Computed values

At the rVV10 level, W2Mo2S5Se3 [Cm] shows a calculated largest gap near EF of 0.785 eV and a calculated energy separation between the highest filled and lowest empty states of 0.785 eV.

At the HSE12s level, Ta substituting for Zn in chalcopyrite ZnSnAs2 [I-42d] (10% Ta) (remark: doubtful) shows a calculated largest gap near EF of 0.585 eV. Experimentally, undoped ZnSnAs2 (I-42d) has a band gap of 0.7 eV.

According to r2SCANh, Sn substituting for Fe in MgFe2O4 [P2/m] (1 in 8) has a calculated largest gap near EF of 1.590 eV, a calculated energy separation between the highest filled and lowest empty states of 0.484 eV, a net spin magnetisation per cell of 4 μ_B and a largest local spin magnetic moment μ_spin of 3.788 μ_B.

According to PBEsol, PbSn2ZnS4 [Cm] has a calculated largest gap near EF of 0.700 eV and a calculated energy separation between the highest filled and lowest empty states of 0.700 eV.

According to HSE06, a neutral oxygen interstitial in H6 Ir1 Na1 Ra1 [F-43m, #216] (36-atom cell) has a calculated largest gap near EF of 2.120 eV, a calculated energy separation between the highest filled and lowest empty states of 0.497 eV, a net spin magnetisation per cell of 2 μ_B and a largest local spin magnetic moment μ_spin of 1.343 μ_B.

According to PBEsol, an antimony substitutional on sulfur in Hg1 Mg1 S2 [R-3m, #166] (1 in 14) has a calculated largest gap near EF of 0.655 eV and a calculated energy separation between the highest filled and lowest empty states of 0.000 eV.

According to HSE06, Cd substituting for Sb in SnSb2Te4 [R-3m] (1 in 8) has a calculated largest gap near EF of 0.674 eV and a calculated energy separation between the highest filled and lowest empty states of 0.000 eV.

According to HSE06, a chlorine substitutional on sulfur (site 2 of 2) in Na3BS3 (sodium orthothioborate) [C2/c, #15] (1 in 12) has a calculated largest gap near EF of 1.717 eV, a calculated energy separation between the highest filled and lowest empty states of 1.717 eV, a net spin magnetisation per cell of 1 μ_B and a largest local spin magnetic moment μ_spin of 0.281 μ_B.